DFT results

Li4NF(001) surface [I41/a], 9.8 Å thick film by HSE → electron affinity (EA) 1.38 eV
HfZrSiO6 [P1] by GGA-PBEsol → calculated band gap E_g 4.73 eV
Sc3InAlN5 [I4mm] by PET-MAD-S 1.6 (machine-learned potential) → average volume per atom 11.1 Å³/atom
CdGeBr6, two-dimensional structure by r²SCAN (remark: doubtful) → m_h* (harmonic average over directions) 1.557 m0
MgZnO2 [R3m], neutral O vacancy (next to 1 Mg and 3 Zn), 28-atom cell, from the pure elements by MACE-MPA-0 (machine-learned potential) → defect formation energy 4.80 eV
Fe3Co5 [Amm2] by GGA-PBEsol → density of states within about 0.4 eV of the Fermi energy 1.298 states/eV per atom, near-E_F spin polarization -33.26 %, largest on-site spin moment 2.469 μB
In2PSb [R3m], neutral Sb_i, 28-atom supercell, elemental reference states by GGA-PBEsol → defect formation energy 2.34 eV
PbSn4Se5(110) surface [I4/mmm], 9.0 Å thick film by rVV10 (remark: doubtful: it includes the strain energy of another functional's geometry) → surface energy γ 0.35 J/m²